clean Cu(100) surface, surface Cu atom (bonded to 8 Cu, and to F of the adsorbate; 0.1 Å above the adsorbate-free surface's top heavy atom; one of 6 alike) beside reacted SF6 (split into F3S (with no bond to the surface) and 3 × F (on Cu)), areal coverage of 0.99 per square nanometer; r2SCAN on r2SCAN+rVV10 geometries (remark: other products may be lower); Bader charge of Cu (ground state): 0.22 e; Bader charge of Cu (with the core hole, counting its charge): 0.71 e; range of the initial-state Cu 2p3/2 shifts over the like atoms (highest less lowest): 0.06 eV